First-principles data

Zr3TaV8 (space group R3m) by r²SCAN → plasma frequency 2.53 eV, rms Fermi velocity 1.60 ×10⁵ m/s, resistivity times mean free path 13.9 ×10⁻¹⁶ Ω m², lowest plasma frequency 2.05 eV, highest plasma frequency 2.73 eV, resistivity times mean free path along best axis 12.4 ×10⁻¹⁶ Ω m²
tetragonal Na4ThW4O16 (space group I41/a, tetragonal) by r²SCAN → quadrupole coupling size (Th) 1503 MHz, highest NQR line (Th) 451 MHz, field gradient Vzz (W) 7.94 ×10²¹ V/m², field gradient's asymmetry (W) 0.74
HoV6Sn6 (space group P6/mmm) by r²SCAN → unscreened plasma energy of free electrons 2.04 eV, least unscreened plasma energy over polarisations 1.78 eV, lowest plasmon 16.84 eV, sunlight absorbed by an opaque piece 47 %, daylight through a 10 nm film 30 %, width of hyperbolic range 0.00 eV
WRh9Ga2 (space group P4/mmm) by r²SCAN → electrons per atom (filled shells, W 5d) 4.7, band centre from the Fermi level (filled shells, W 5d) -3.60 eV, electrons per atom (filled shells, Rh 4d) 8.2, band centre from the Fermi level (filled shells, Rh 4d) -2.80 eV, electrons per atom (filled shells, Ga 4s) 1.1, band centre from the Fermi level (filled shells, Ga 4s) -7.16 eV
orthorhombic RaRhF5 (space group Immm, orthorhombic) by r²SCAN → mean Bader basin volume (Ra) 26.4 Å³, mean Bader basin volume (Rh) 12.2 Å³, mean Bader basin volume (F) 13.3 Å³
trigonal SnF2 (space group P-3m1, trigonal) by r²SCAN+rVV10 shifted to the HSE06 gap → refractive index at 589 nm (across c) 1.99, refractive index at 589 nm (along c) 1.90
Sr2CaGe2 (space group P4/mbm) by r²SCAN → magnetisation 0.041 T, spin polarisation at Fermi level 53 %
HfCoBN (space group P4/nmm) by r²SCAN → states at the Fermi level per eV per atom of its element (Hf 5d) 0.55, states at the Fermi level per eV per atom of its element (Co 3d) 0.90, states at the Fermi level per eV per atom of its element (B 2p) 0.13, states at the Fermi level per eV per atom of its element (N 2p) 0.13
tetragonal KPbPuCl6 (space group P42nm, tetragonal) by r²SCAN+rVV10 → formation energy -2.06 eV/atom
monoclinic CaVP2O7 (space group P21/c, monoclinic) by HSE06 → sizes of the largest moments within atomic spheres (V) 2.28 μB
orthorhombic Ti3PtN (space group Cmcm, orthorhombic) by r²SCAN → electrons per atom (filled shells, Ti 3d) 2.7, band centre from the Fermi level (filled shells, Ti 3d) -2.33 eV, electrons per atom (filled shells, Pt 5d) 8.8, band centre from the Fermi level (filled shells, Pt 5d) -4.27 eV, electrons per atom (filled shells, N 2p) 4.2, band centre from the Fermi level (filled shells, N 2p) -5.35 eV
monoclinic Pb(SCN)2 (space group C2/c, monoclinic) by r²SCAN+rVV10 → electrons per atom (filled shells, Pb 6s) 1.9, band centre from the valence band top (filled shells, Pb 6s) -6.32 eV, electrons per atom (filled shells, Pb 6p) 1.1, band centre from the valence band top (filled shells, Pb 6p) -4.06 eV, electrons per atom (filled shells, C 2p) 2.1, band centre from the valence band top (filled shells, C 2p) -4.29 eV
orthorhombic BaVO2(SeO3)F (space group Pbca, orthorhombic) by r²SCAN → formation energy -2.39 eV/atom
hexagonal SmPtP (space group P-6m2, hexagonal) by r²SCAN → colour CIELAB (L*) 70, colour CIELAB (a*) 0.00, colour CIELAB (b*) 9, colour CIELAB (C*) 9
LaAg4Ga8 (space group I4/mmm) by r²SCAN → field gradient Vzz (La) 1.72 ×10²¹ V/m², field gradient's asymmetry (La) 0.00, quadrupole coupling size (La) 8.55 MHz, highest NQR line (La) 1.83 MHz, field gradient Vzz (Ag) 1.18 ×10²¹ V/m², field gradient's asymmetry (Ag) 0.74
monoclinic Cs2Hg2PdCl8 (space group C2/m, monoclinic) by HSE06 → calculated band gap 3.41 eV
tetragonal FeIr5 (space group P4/mmm, tetragonal) by r²SCAN → calculated band gap 0.00 eV
rhombohedral Au2AlBi (space group R-3m, rhombohedral) by r²SCAN → mean Bader basin volume (Au) 26.0 Å³, mean Bader basin volume (Al) 7.7 Å³, mean Bader basin volume (Bi) 25.9 Å³
Ta4Nb2Fe7 (space group R-3m) by r²SCAN → resistivity times mean free path along worst axis 45.4 ×10⁻¹⁶ Ω m²
triclinic C26H16N2S2 (space group P-1, triclinic) by r²SCAN + spin-orbit coupling → valence spin splitting 0.00 meV, valence spin splitting coefficient α 0.00 eV Å, conduction spin splitting 0.00 meV, conduction spin splitting coefficient α 0.00 eV Å
orthorhombic CeEuCuTeSe2 (space group Cmcm, orthorhombic) by r²SCAN+rVV10 → electrons per atom (filled shells, Ce 5d) 1.9, electrons per atom (filled shells, Ce 4f) 1.3, band centre from the valence band top (filled shells, Ce 4f) -0.46 eV, electrons per atom (filled shells, Eu 5d) 1.4, electrons per atom (filled shells, Eu 4f) 6.9, band centre from the valence band top (filled shells, Eu 4f) -0.11 eV
rhombohedral YPd4Ga2Al (space group R-3m, rhombohedral) by r²SCAN → interband ε2 (0.5 eV) 78, interband ε2 (0.75 eV) 43, interband ε2 (1 eV) 28, interband ε2 (1.25 eV) 20, interband ε2 (1.5 eV) 14, interband ε2 (2 eV) 6.8
monoclinic Sr2CaLaTe4 (space group P2/m, monoclinic) by r²SCAN+rVV10 → bulk modulus 43 GPa
tetragonal Pd4Au3Pb (space group I4/mmm, tetragonal) by r²SCAN → states at the Fermi level per eV per atom of its element (Pd 4d) 0.32, states at the Fermi level per eV per atom of its element (Au 5d) 0.14, states at the Fermi level per eV per atom of its element (Pb 6s) 0.072, states at the Fermi level per eV per atom of its element (Pb 6p) 0.55